Calculated properties

DFT (r2SCAN) gives Fe on Si's site in zinc-blende GeSi (F-43m) a Bader charge of the Fe atom (defect charge 0) of 0.43 e.
r²SCAN ΔSCF on r²SCAN+rVV10 geometries predicts that a surface O atom (bonded to H and Si, and to Al of the adsorbate; 0.1 Å above the adsorbate-free surface's top heavy atom) beside intact adsorbed AlCl on α-cristobalite SiO₂(101) surface with 4.9 single silanol groups per nm² (θ = 0.61 nm⁻²) (remark: its lab check passed, but had no case like this; at best metastable, as a reacted form is lower) has a core-level O 1s binding energy (from the vacuum level of the adsorbate-free surface, calibrated to one measured line) of 539.35 eV, a core-level O 1s binding-energy shift (relative to the substrate's own line) of 1.37 eV, an initial-state part of the O 1s shift (relative to the substrate's own line) of 1.28 eV and a final-state (screening) part of the O 1s shift (relative to the substrate's own line) of 0.09 eV.
r²SCAN on HSE06 geometries predicts that a vacancy of Al next to a vacancy of O in theta-Al2O3 (C2/m) (charge -2, spin 1/2, on the Al site with 4 O at a mean 1.77 Å and the O site with 3 Al at a mean 1.83 Å, about Cs symmetry, nucleus: O with 3 Al at 1.75 to 1.85 Å, 1.85 Å from the atom with the most spin, mean of 2 alike) has a quadrupole coupling eQVzz/h of ¹⁷O of 3.93 MHz and a net spin on the atom (in its Voronoi cell) of 0.033 electrons.
RPBE ΔSCF on r²SCAN+rVV10 geometries predicts that a C atom (bonded to 3 H and C; C-C 1.52 Å; one of 2 alike) of intact adsorbed AlEt3 on bare Ru(0001) (coverage 0.99 per nm²) (remark: not checked against measurements; partly dissociated, with a bond stretched by over 18%) has a core-level C 1s binding-energy shift (relative to C bonded to 3 H and C in gaseous AlEt3, after adding the adsorbate-free surface's work function) of -1.09 eV.
DFT (r2SCAN) predicts that the C11b MoSi2(110) / 4 atomic planes of bcc Mo(110) / C11b MoSi2(110) junction (bottom-to-top order, 4:10:4 commensurate interface supercell (surface cells per layer), max. strain 0.9%, layer-to-layer twist of close-packed rows 4°, then 4°) (remark: this method missed its lab check; an idealized interface) has a work of adhesion (between the Mo and the upper MoSi2) of 4.30 J/m².
hybrid DFT (HSE06) gives wurtzite Al0.75Sc0.25N with Zn on 12.5% of the cation sites and compensating vacancies on 4.17% of the N sites (stress-free, one quasi-random Al30Sc12Zn6N46 cell) (remark: this method missed its lab check) a theoretical band gap (counting any defect levels) of 2.4 eV.
hybrid DFT (HSE06) gives wurtzite AlN co-doped with Mg (8.33% of cation sites) and Sn (8.33% of cation sites) (fully relaxed, single Al₄₀Mg₄Sn₄N₄₈ SQS) (remark: not checked against measurements) a lattice constant a of 3.158 Å and a lattice constant c of 5.041 Å.
PBEsol on HSE06 geometries gives C at the O position in beta-Ga₂O₃ (charge +3, spin 1/2, on the O site with 3 Ga at a mean 1.91 Å, about C1 symmetry, nucleus: Ga with 5 O at 1.88 to 2.04 Å, 2.48 Å from the atom with the most spin) (remark: this charge is never the stable one; the isotropic part lacks core polarization) an isotropic ⁶⁹Ga hyperfine coupling a of 16.2 MHz and an axial ⁶⁹Ga hyperfine coupling b (A∥ = a + 2b) of 8.30 MHz.
hybrid DFT (HSE06) gives a defect pair of Cl at the C position and a H interstitial defect in 4H-SiC (P6₃mc, hexagonal) (4H polytype, charge -1, spin 1/2, on the hexagonal site of C, about C1 symmetry, nucleus: Si with 4 C at 1.89 to 1.91 Å and 1 Si at 2.64 Å, 2.64 Å from the atom with the most spin) (remark: rough, as it's sensitive to the k-mesh; the isotropic part lacks core polarization) a principal ²⁹Si hyperfine value (smallest in size) of -0.33 MHz, a principal ²⁹Si hyperfine value (middle in size) of -0.60 MHz and a principal ²⁹Si hyperfine value (largest in size) of -5.40 MHz.
ωB97M-V//ωB97X-D3(BJ) gives the gas-phase dissociative ionization e⁻ + OCH2CF3 → CF3 + HCHO⁺ + 2 e⁻ (parent molecule: 2,2,2-trifluoroethoxyl radical) (remark: not checked against measurements) a thermochemical threshold energy at 0 K of 11.65 eV.
HSE06 ΔSCF on r²SCAN geometries predicts that a defect pair of a H interstitial defect and an O interstitial defect in beta-Si₃N₄ (charge +1, atom: N with 1 O at 1.49 Å and 3 Si at 1.88 to 1.89 Å, 1.5 Å from the defect) (remark: such values missed their lab check) has a core-level N 1s binding-energy shift (relative to the same site in the perfect crystal) of 3.93 eV and a core-level N 1s binding-energy shift (relative to the mean over N's sites in the perfect crystal) of 4.03 eV.
PBEsol on HSE06 geometries gives N on O's site in bixbyite In2O3 (Ia-3) (charge 0, spin 1/2, about C1 symmetry, nucleus: In with 5 O at 2.10 to 2.21 Å and 1 N at 2.48 Å, 2.48 Å from the atom with the most spin) a quadrupole coupling eQVzz/h of ¹¹⁵In of -104 MHz and a net spin on the atom (in its Voronoi cell) of 0.018 electrons.
DFT (r2SCAN) gives AuTl₂ (I4/mcm, tetragonal) (structure optimized with r2SCAN) a ballistic conductance per area (across the (001) plane) of 0.403 ×10¹⁵ S/m², a ballistic conductance per area (across the (100) plane) of 0.456 ×10¹⁵ S/m², a ballistic conductance per area (across the (110) plane) of 0.459 ×10¹⁵ S/m², a ballistic conductance per area (across the (101) plane) of 0.414 ×10¹⁵ S/m² and a ballistic conductance per area (across the (111) plane) of 0.427 ×10¹⁵ S/m².
optB88-vdW//rev-vdW-DF2 gives Si(CH₃)₂ adsorbed on the Ni(111) surface (remark: the same calculation in rev-vdW-DF2 missed its lab check) a formation energy (against CH4(g), SiH4(g) and H2(g)) of -0.74 eV.
r²SCAN ΔSCF on r²SCAN+rVV10 geometries predicts that an N atom (bonded to 2 C and Zr; one of 2 alike) of intact adsorbed ZrCp(NMe2)3 on amorphous HfO2 with 6.7 OH per nm² (coverage 0.84 per nm²) (remark: its lab check passed, but had no case like this; one small patch, and a learned potential made the glass; a bond of the surface opens) has a core-level N 1s binding energy (from the vacuum level of the adsorbate-free surface, calibrated to one measured line) of 401.96 eV.
r²SCAN + Landauer transport predicts that Ti substituting for Si at the asymmetric 82° grain boundary (-1 3 -2)/(-1 0 1) in C54 TiSi2 (lowest arrangement found, 4.97 antisite atoms per nm², with a the shortest axis and c the longest) (remark: this method missed its lab check on pure metals' clean boundaries; includes any change in the boundary's own structure; a lower structure may exist; without spin, though a magnetic state lies lower) has a specific resistance added to the clean boundary's of 0.28 fΩ m².
HSE06-D3//r²SCAN+rVV10 predicts that AlMe2Cl adsorbed on amorphous InGaZnO4 with 6.9 OH per nm² (non-dissociative adsorption, θ = 0.86 nm⁻²) (remark: not checked against measurements; one small patch, and a learned potential made the glass; counts from the monomer, though the vapour can be largely dimers; the surface is metastable, as it has a lower form; a bond of the surface opens) has an adsorption energy (negative if bound) of -2.35 eV.
LAK on r²SCAN geometries predicts that Hf-doped In₂O₃ (Ia-3, 6.25% of In sites substituted, 1.9×10²¹ cm⁻³) (ordered array of neutral impurities, 6 nearest-neighbor O, pure host's r2SCAN lattice, local symmetry 2, spin-orbit coupling neglected) (remark: not checked against measurements; another form is close in energy, and other methods may prefer it) has a number of free electrons per dopant of 1.
scalar-relativistic ωB97M-V predicts that an isolated system of one neutral zinc atom and one neutral palladium atom (lowest-energy electronic solution found, classical scattering integral over the repulsive part of the pair potential, energy as E_CM) (remark: not checked against measurements) has a momentum-transfer cross section (at 100 eV) of 4.28 Å², a momentum-transfer cross section (at 300 eV) of 2.69 Å², a momentum-transfer cross section (at 1000 eV) of 1.46 Å² and a momentum-transfer cross section (at 3000 eV) of 0.793 Å².
transition-state theory on r²SCAN+rVV10 predicts that Hf(NO3)4 adsorbed on a full inhibitor layer of aniline (bound by aniline → C6H6N* + ½ H2; 2.0 per nm²), less one molecule per cell, on bare W(110) surface (simulation cell cross-section 1.48 nm²) (remark: not checked against measurements; the adsorbed precursor is ionized, so this holds only at about one per cell; with estimated vibrations) has a Arrhenius activation energy of molecular desorption (250 °C) of 0.75 eV, a log10 of the prefactor of molecular desorption in s⁻¹ (250 °C) of 17.7, a log10 of the rate constant of molecular desorption in s⁻¹ (150 °C) of 8.8, a log10 of the rate constant of molecular desorption in s⁻¹ (250 °C) of 10.5 and a log10 of the rate constant of molecular desorption in s⁻¹ (350 °C) of 11.6.
LC-ωPBE-D3(BJ)/SMD//B3LYP-D4 predicts that the aqueous cleavage of the Ga-As bond of Ga(OH)2(H2O)-AsH2 (a cluster model of GaAs) by H3PO4 (1 further explicit water, etchant at 1 mol/L, a path on which the metal first binds the new group) (remark: this method missed its lab check; the metal has fewer neighbors than in many solids, so may react far more easily than its film; the metal may hold too few waters; ωB97M-V's barriers on metals are below measured ones) has a Gibbs energy barrier at 25 °C (largest rise from the reactants or any minimum reached first) of 49.1 kJ/mol and a log10 of the Eyring rate per bond in s⁻¹ (25 °C, 1 mol/L of etchant) of 4.2.
scalar-relativistic r²SCAN gives an isolated system of one neutral krypton atom and one neutral bismuth atom (lowest electronic state found, classical scattering, repulsive part of the potential, Bi projectile on a stationary Kr target, lab-frame energy) (remark: not checked against measurements) a nuclear stopping cross section (at 349 eV) of 825 eV Å², a nuclear stopping cross section (at 1048 eV) of 1540 eV Å², a nuclear stopping cross section (at 3494 eV) of 2880 eV Å² and a nuclear stopping cross section (at 10482 eV) of 4690 eV Å².
DFT (r2SCAN) predicts that N at the Σ9 (221)[1-10] symmetric tilt grain boundary in fcc Ir (interstitial, 1.13 solute atoms per nm²) has a shortest N-Ir distance of 2.04 Å, a Bader charge of the N solute of -0.90 e and an expansion normal to the boundary, relative to the clean one of 0.04 Å.
scalar-relativistic PBE0 gives an isolated system of one neutral titanium atom and one neutral bromine atom (lowest electronic state found, head-on collision, vs. center-of-mass energy) (remark: not checked against measurements) a distance of closest approach (at 1000 eV) of 0.546 Å and a distance of closest approach (at 3000 eV) of 0.3806 Å.